crystal, system, method, average distance between the defect O atom and 2 neighboring Si atoms [Å], total spin magnetic moment [Bohr magnetons]
4H-silicon carbide, "gallium substitutional on silicon complexed with an oxygen substitutional on carbon (Ga_Si–O_C), 4H polytype, charge 0, C1 symmetry", DFT-r2SCAN, 1.769, 1